Computed values

CuAl [No. 51] was studied in PET-OMAD-S (machine-learned potential), where its elastic Debye temperature equals 371.1 K.